Ti on CdZnTe2(001) | DFT-r2SCAN | interface energy 0.135 J/m²
loellingite FeAs2 (001)/hexagonal MoTe2 (0001) junction | r²SCAN+rVV10 with HSE06 band edges | valence offset (film less substrate) 0.242 eV | conduction offset (film less substrate) 0.357 eV